| Formula | System | Functional | Remark | Energy of the heaped or upright form less the flat-lying form [eV] |
|---|---|---|---|---|
| 4-atom W cluster on a single sheet of h-BN | unreacted with the surface | HSE06+D3(BJ)//r2SCAN+rVV10 | the same calculation in r2SCAN+rVV10 missed its lab check; the flat form isn't level | 0.13 |
| supported Au_2 cluster on bare TiN(100) | unreacted with the surface | RPBE | the same calculation in r2SCAN+rVV10 missed its lab check | 0.43 |
| Ag4/Pt(111) | unreacted with the surface | DFT-PBEsol | the same calculation in r2SCAN+rVV10 missed its lab check | 0.69 |
| Co_6 cluster on monolayer WS2 | unreacted with the surface | r2SCAN+rVV10 | this method missed its lab check; rests on an intact structure that is metastable against reacting with the surface | -1.15 |
| Ti_2 cluster on low-cristobalite SiO2(101) with 4.9 single silanol groups per square nanometre | unreacted with the surface | HSE06+D3(BJ)//r2SCAN+rVV10 | the same calculation in r2SCAN+rVV10 missed its lab check; may include a change of the surface itself; an atom lies within the surface; rests on an intact structure that is metastable against reacting with the surface; the flat form isn't level | 1.65 |
| a 4-atom Ir cluster on Cu(111) | unreacted with the surface | DFT-PBEsol | the same calculation in r2SCAN+rVV10 missed its lab check; a larger cell may hold a lower, longer shape | 1.70 |
| a 4-atom Au cluster on Ru(0001), with a full layer of H in fcc hollows | unreacted with the surface | r2SCAN+rVV10 | this method missed its lab check | -0.44 |
| supported Ir_5 cluster on bare IrO2(110) | unreacted with the surface | DFT-PBEsol | the same calculation in r2SCAN+rVV10 missed its lab check; the thin slab distorts | -1.18 |
| Mo_6 on clean rutile TiO2(110) | unreacted with the surface | DFT-PBEsol | the same calculation in r2SCAN+rVV10 missed its lab check; depends on the slab's thickness | -1.32 |
| Ru_3 cluster on monolayer MoSe2 | unreacted with the surface | r2SCAN+rVV10 | this method missed its lab check | -0.24 |
| a 4-atom Pt cluster on monolayer MoS2 | unreacted with the surface | DFT-PBEsol | the same calculation in r2SCAN+rVV10 missed its lab check | -1.34 |
| a 6-atom Pt cluster on bare MgO(100) | unreacted with the surface | r2SCAN+rVV10 | this method missed its lab check; the program warned about an electronic state; the flat form isn't level | -1.99 |
| a 5-atom Bi cluster on Si(111), with one H on each top Si atom | unreacted with the surface | rev-vdW-DF2 | the same calculation in r2SCAN+rVV10 missed its lab check | -0.94 |
| 6-atom Mg cluster on the bare α-Al2O3(0001) surface | unreacted with the surface | DFT-PBEsol | the same calculation in r2SCAN+rVV10 missed its lab check; the flat form isn't level | 0.69 |
| 2-atom copper cluster adsorbed on the hydrogen-passivated Si0.5Ge0.5(100)-(2×1) surface (one H on every dimer atom) | unreacted with the surface | HSE06+D3(BJ)//r2SCAN+rVV10 | the same calculation in r2SCAN+rVV10 missed its lab check; an atom lies within the surface; rests on an intact structure that is metastable against reacting with the surface | 0.35 |
| a 4-atom Pt cluster on monolayer WSe2 | unreacted with the surface | rev-vdW-DF2 | the same calculation in r2SCAN+rVV10 missed its lab check | -1.41 |
| 5-atom Ru cluster on the bare (001) surface of tetragonal, β-Mo2N-type W2N | unreacted with the surface | DFT-PBEsol | the same calculation in r2SCAN+rVV10 missed its lab check; a larger cell may hold a lower, longer shape; rests on an intact structure that is metastable against reacting with the surface; the surface is metastable, as it has a lower form | 0.88 |
| supported Ag_3 cluster on bare TaC(100) | unreacted with the surface | r2SCAN+rVV10 | this method missed its lab check | 0.40 |
| Mn_5 cluster on the clean distorted cubic TaN(100) surface | unreacted with the surface | RPBE | the same calculation in r2SCAN+rVV10 missed its lab check; a soft, vacancy-free slab, unlike the real crystal | -0.41 |
| 4-atom Ir cluster on the bare α-MoO3(010) surface | unreacted with the surface | rev-vdW-DF2 | the same calculation in r2SCAN+rVV10 missed its lab check; an atom lies within the surface; rests on an intact structure that is metastable against reacting with the surface | 0.38 |
| supported Sn_3 cluster on bare AlN(10-10) | unreacted with the surface | r2SCAN+rVV10 | this method missed its lab check | 1.25 |
| a 3-atom Au cluster on bare TiC(100) | unreacted with the surface | DFT-PBEsol | the same calculation in r2SCAN+rVV10 missed its lab check | -0.40 |
| 5-atom Mo cluster on hydroxylated monoclinic HfO2(-111), with 2.3 terminal OH and 2.3 bridging OH per nm² | unreacted with the surface | r2SCAN+rVV10 | this method missed its lab check; rests on an intact structure that is metastable against reacting with the surface; the flat form isn't level | -1.23 |
| Au_4 on clean β-Mo2N(001) | unreacted with the surface | DFT-PBEsol | the same calculation in r2SCAN+rVV10 missed its lab check | 1.59 |